Simulation summary

optB88-vdW predicts that a neutral tin-on-hafnium antisite (Sn_Hf) in SnHfS₂Te₂ [P3̄m1] (24-atom supercell, referenced to the pure elements) has a formation enthalpy of 3.16 eV. r2SCAN meta-GGA gives a (001)-oriented surface of wilkmanite (Ni₃Se₄) [C2/m] (15.8 Å thin film) a WF of 5.40 eV. r2SCAN meta-GGA gives a (100)-oriented surface of NiSi [Pmmn] (8.8 Å thin film) a DOS within ~0.2 eV of E_F of 0.375 states/eV per atom. optB88-vdW predicts that NbTaCd₂O₇ [Cm] (remark: doubtful) has a hole effective mass m_h* harmonically averaged over directions of 1.742 m_0. r2SCAN meta-GGA gives a neutral silicon vacancy (V_Si) (site 4 of 4) in Ni₃TiSi₄ [Pm] (32-atom simulation cell) a mean radial shift ⟨Δr⟩ of the defect's first neighbours (negative if inward) of -0.031 Å and a greatest distance moved by any host atom of 0.447 Å. r2SCAN+rVV10 predicts that the (110) surface of Nb5S2 [I4/mmm] (7.1 Å film) has a calculated E_g of 0.00 eV. GGA-PBEsol predicts that a neutral gallium vacancy (V_Ga) (site 4 of 5) in AlGa₇N₆P₂ [Pm] (32-atom simulation cell) (remark: doubtful: the moment doesn't fit the electron count, so bands are partly filled on this k-mesh) has a calculated gap between the highest occupied and lowest unoccupied levels of 0.000 eV. r2SCAN meta-GGA gives a sulfur dopant on a selenium site (S_Se) in a sheet of GaSe (1/18 substitution) an E_vac − E_VBM of 6.07 eV.